Computed values

α-PbO2-type SnO2 in Pbcn by LDA (remark: doubtful: it includes the strain energy of another functional's geometry) → enthalpy of formation -1.94 eV atom⁻¹ [expt.: SnO2 (rutile, P42/mnm): formation enthalpy = -138.8 kcal/mol]
orthorhombic MoSi$_6$W$_2$ in C222, #21 by MACE-MPA-0 (machine-learned potential) → isotropic shear modulus μ (Hill approximation) 187.4 GPa, E$_{VRH}$ 466.1 GPa, isotropic Poisson ratio (VRH) 0.244, longitudinal wave speed c$_L$ in a polycrystal 7.974 km/s, polycrystalline transverse sound velocity 4.642 km/s, θ$_D$ from elastic constants 645.3 K
orthorhombic Hg$_2$Mg$_2$SeTe$_3$ in Pmm2, #25 by SevenNet-0 (machine-learned potential) → enthalpy of formation -0.56 eV atom⁻¹
MnCoSe in F-43m, on the lattice of MnCoTe by PBEsol → magnetic moment 1.33 μB/atom
B2 cobalt monoaluminide by PBEsol (remark: without LO-TO splitting) → highest Γ-point phonon frequency 341 cm-1
L12 FeNi$_3$ in Pm$\bar{3}$m, #221 by PBE (remark: doubtful: it includes the strain energy of another functional's geometry) → relative energy vs. the R$\bar{3}$m polymorph -78.83 meV atom⁻¹
trigonal F$_3$LiNa$_2$ in P$\bar{3}$m1, #164, +2% biaxial strain in the (0001) plane, other dimensions held by PBEsol+D3(BJ) → strain energy 3.771 meV atom⁻¹, mean biaxial stress (tension positive) 2.656 GPa
tetragonal HfO$_6$Sr$_2$Zr in P4/mmm, #123, at 4 GPa by r2SCAN → unit-cell parameter a 4.098 Å, unit-cell edge length c 8.197 Å, mass density 6.527 g/cc, mean nearest-neighbor separation 2.212 Å, d$_{min}$(Zr–first shell) 2.049 Å, longest Zr–neighbour distance in the first coordination sphere 2.065 Å
tetragonal lutetium orthoniobate (LuNbO$_4$) in P$\bar{4}$m2, #115 by PET-OMat-S (machine-learned potential) (remark: without LO-TO splitting) → highest Γ-point phonon frequency 636 cm-1
trigonal PbS$_2$Se$_2$W in P3m1, #156 by rev-vdW-DF2 → mass density 7.552 g/cc, mean nearest-neighbor separation 2.613 Å, unit-cell parameter a 3.557 Å, unit-cell edge length c 12.30 Å, average distance from the Pb site to its 6 nearest neighbors 2.744 Å
trigonal C$_2$SiTa in P3m1, #156, +1% biaxial strain in the (0001) plane by PBE → strain perpendicular to the (0001) plane -0.559 %
InAlN2 in P3m1 by LDA (remark: doubtful: it includes the strain energy of another functional's geometry) → enthalpy of formation -0.87 eV atom⁻¹
monoclinic GeO$_6$Si$_2$ in C2, #5, +2% biaxial strain in the (001) plane, other dimensions held by rigid-ion Morse (force field) → strain energy 2.489 meV atom⁻¹, mean biaxial stress (tension positive) 1.374 GPa
cubic perovskite GeI$_3$Tl by r2SCAN → mass density 5.527 g/cc, mean nearest-neighbor separation 3.154 Å, unit-cell parameter a 5.825 Å, average distance from the Tl site to its 12 nearest neighbors 4.119 Å
monoclinic Mo$_4$S$_3$Se$_5$ in Pm, #6, +0.5% uniaxial strain along [100] by vdW-DF-C09 → calculated E$_{gap}$ 0.71 eV
rhombohedral NbO$_6$Sc$_2$Sr in R32, #155, at 6 GPa by PBEsol → total DOS at the Fermi energy 0.599 states/eV per atom
NbWS4, sheet by r2SCAN → work function φ 6.06 eV
rhombohedral cadmium tin diphosphide (CdSnP$_2$) in R3m, #160, +1.5% uniaxial strain along [0001] by PBE → V/N 27.2 Å3/atom
tetragonal yttrium monoaluminate (YAlO$_3$) in I4/mcm, #140 by PBEsol → calculated E$_{gap}$ 3.62 eV
Pd in Fm-3m, -1% biaxial strain in the (001) plane by MACE-MPA-0 (machine-learned potential) → strain energy 1.176 meV atom⁻¹, mean biaxial stress (tension positive) -1.258 GPa
rhombohedral HgPbSe$_2$ in R3m, #160 by HSE06@PBE → calculated minimum direct energy gap 1.225 eV
tetragonal AlN$_2$Sc in P4/mmm, #123, +2.4% biaxial strain in the (100) plane, other dimensions held by revPBE → strain energy 18.56 meV atom⁻¹, mean biaxial stress (tension positive) 11.48 GPa
VGe3 in Pm-3n, +1.5% uniaxial strain along [111] by LDA → magnetic moment 0.38 μB/atom
monoclinic GePd$_2$Si in P2$_1$/m, #11 by LAK → N(E) within ~0.2 eV of E$_F$ 0.259 states/eV per atom